1. body-centred cubic molybdenum (110) surface carrying one ruthenium adatom per surface cell, cell cross-section parallel to the surface: 112 Å²: r2SCAN (remark: not checked against measurements) k∥-conserving fraction of electron reflection 0.71, fraction of electron reflection that is interband 0.23